{"compound": "orthorhombic Co4IrRu (010)", "space_group": "Amm2", "system": "7.8 Å slab", "method": "HSE06", "remark": "doubtful: it includes the strain energy of another functional's geometry", "surface energy [J m⁻²]": 2.00}
{"compound": "Y2PtSi", "space_group": "P21/m", "system": "(001) surface, 21.9 Å film", "method": "PBEsol", "surface energy [J m⁻²]": 1.34}
{"compound": "hexagonal IrB3 (11-20)", "space_group": "P-6m2", "system": "5.8 Å slab", "method": "SG4", "surface energy [J m⁻²]": 2.33}
{"compound": "monoclinic Pd5Se (100)", "space_group": "C2/m", "system": "11.5 Å slab", "method": "r2SCAN", "surface energy [J m⁻²]": 1.10}
{"compound": "rhombohedral CuGdO2 (11-20)", "space_group": "R-3m", "system": "3.6 Å slab", "method": "rigid-ion Morse (force field)", "surface energy [J m⁻²]": 0.70}
{"compound": "La2RhSn4", "space_group": "Amm2", "system": "(010) surface, 11.5 Å film", "method": "HISS", "remark": "doubtful: it includes the strain energy of another functional's geometry", "surface energy [J m⁻²]": 1.19}
{"compound": "La2ScGe2", "space_group": "P4/mbm", "system": "(100) surface, 14.9 Å film", "method": "PET-OMat-S (machine-learned potential)", "surface energy [J m⁻²]": 1.08}
{"compound": "CuTa2O6", "space_group": "P-1", "system": "(100) surface, 7.3 Å film", "method": "MACE-MPA-0 (machine-learned potential)", "remark": "not the ground state", "surface energy [J m⁻²]": 0.66}
{"compound": "orthorhombic Li5NBr2 (010)", "space_group": "Immm", "system": "12.0 Å slab", "method": "optB88-vdW", "remark": "doubtful: it includes the strain energy of another functional's geometry", "surface energy [J m⁻²]": 0.52}
{"compound": "monoclinic TiNiLa2O6 (010)", "space_group": "P21/c", "system": "8.3 Å slab", "method": "optPBE-vdW", "remark": "doubtful: it includes the strain energy of another functional's geometry", "surface energy [J m⁻²]": 1.25}
{"compound": "tetragonal GaPdLa2 (110)", "space_group": "P4/mmm", "system": "12.9 Å slab", "method": "r²SCAN+SOC", "surface energy [J m⁻²]": 0.85}
{"compound": "orthorhombic Zn3Cu2 (100)", "space_group": "Fdd2", "system": "8.7 Å slab", "method": "HSEsol", "remark": "doubtful: it includes the strain energy of another functional's geometry", "surface energy [J m⁻²]": 1.18}
{"compound": "rhombohedral Ni2TiHfSi2 (11-20)", "space_group": "R3m", "system": "9.9 Å slab", "method": "PBEsol", "surface energy [J m⁻²]": 2.56}
{"compound": "tetragonal Li2KSbSe4 (100)", "space_group": "I-42m", "system": "3.5 Å slab", "method": "HSE06", "surface energy [J m⁻²]": 0.23}
{"compound": "orthorhombic NiCdF4 (100)", "space_group": "Cmmm", "system": "10.4 Å slab", "method": "r2SCAN", "surface energy [J m⁻²]": 0.73}
{"compound": "orthorhombic Nb2HfSb (001)", "space_group": "Cmcm", "system": "7.1 Å slab", "method": "r2SCAN", "surface energy [J m⁻²]": 1.92}